Sn2SiGeO8 (space group Pmmm, orthorhombic), [100] axis strained by +1%, remaining dimensions unchanged; r2SCAN+D3(BJ); harmonic average of the effective mass of holes over crystal directions: 1.740 m0
CaTl2Si2 (space group P4mm), -0.5% biaxial strain in the (110) plane; GGA-PBEsol; length of lattice vector a: 4.480 angstrom; c-axis length: 7.058 angstrom; mass per unit volume: 5.919 g/cc; mean nearest-neighbour (NN) spacing: 2.825 angstrom; shortest bond length from Si to its first coordination sphere: 2.738 angstrom; d_max from Si to its first coordination shell: 3.236 angstrom
AuIrTi6 (space group Pm-3, cubic); PET-MAD-S 1.6 (machine-learned potential); B0: 136 GPa
Pt2SSe3 (space group P1); PW91; N(E) within ~0.4 eV of EF: 0.222 states/eV per atom
MgB2SnO6 (space group R-3); GGA-PBE (remark: without LO-TO splitting); ω_max(Γ): 1203 1/cm
orthorhombic TiBaO3, (001) in-plane biaxial strain of +2.4%; GGA-PBEsol; theoretical band-gap energy: 2.05 eV; vs measured: unstrained TiBaO3 (P4mm): band gap 3.15 eV
cubic perovskite ZrSrO3; GGA-PBEsol; theoretical minimum direct band gap: 3.543 eV
NbFePb2O6 (space group P4/mmm, tetragonal); LDA (VWN); N(E) within ~0.2 eV of EF: 0.328 states/eV per atom; spin polarization ratio near the Fermi energy: -48.21 %; highest spin moment of any atom: 2.746 Bohr magnetons; vs measured: PbFe0.5Nb0.5O3 (alloy, rhombohedral perovskite, R3): ordered moment 2.55 μB (polycrystal, for Fe, 4.2 K, neutron diffraction)
Ge7Si5 (space group Cm), +4.5% shear strain between [001] and [010]; GGA-PBEsol; theoretical band-gap energy: 0.00 eV
Zn2CdMg3O6 (space group Cm, monoclinic), (001) in-plane biaxial strain of -2%; GGA-PBE; electron effective mass m*: 0.26 m0
Ga2Al2N3Sb (space group Pm), on the lattice of Ga2Al2N3As; GGA-PBEsol; mean nearest-neighbour (NN) spacing: 1.970 angstrom; ⟨dNN⟩ (Sb site, 4-fold coordination): 2.478 angstrom
Mn2PCl (space group Cm, monoclinic), (001) in-plane biaxial strain of +1.2%; r²SCAN; N(E) within ~0.4 eV of EF: 0.403 states/eV per atom; highest spin moment of any atom: 3.619 Bohr magnetons